First-principles data

Rb2Sb4S7 (space group P21/c, no. 14) | r2SCAN+rVV10 shifted to the HSE06 gap | refractive index at 589 nm at 17° to the c axis: 2.73 | index of refraction for b-polarized light (589 nm): 3.46 | refractive index at 589 nm in a direction 22° from the a axis: 3.77
SrAg2Zn4 (space group I4/mmm) | DFT (r2SCAN) | ε_1 at 633 nm: -5.1 | optical dielectric constant (imaginary part, 633 nm): 14
Rh2ScSi (space group Cmcm, no. 63) | DFT (r2SCAN) | imaginary dielectric function ε_2 (interband only) at 3 eV: 14 | imaginary dielectric function ε_2 (interband only) at 5 eV: 12
CuLaI (space group P-3m1, no. 164) | r2SCAN+rVV10 | DOS at E_F: 0.54 per eV per atom
Ni6Mg2B (space group Fm-3m, no. 225) | DFT (r2SCAN) | elastic stiffness C11: 235 GPa | elastic stiffness C12: 132 GPa | elastic stiffness C44: 75.5 GPa
Mo5W2V2 (space group P-1, no. 2) | DFT (r2SCAN) | elastic stiffness C24: -0.4 GPa | elastic stiffness C25: -21.8 GPa | elastic stiffness C26: 14.4 GPa | elastic stiffness C34: -1.3 GPa | elastic stiffness C35: 22.8 GPa | elastic stiffness C36: -14.6 GPa
Rb2Mg(H2P2O7)2·2H2O (space group P-1) | DFT (r2SCAN) | number of 2p electrons per oxygen atom in filled states: 5.1 | band center ε_2p − E_VBM of occupied O states: -2.74 eV
Al3Ni4Mg (space group P4/mmm, no. 123) | DFT (r2SCAN) | colour parameter L*: 70 | a* value: 4 | b* (CIELAB color): -8 | CIELAB chroma C*: 9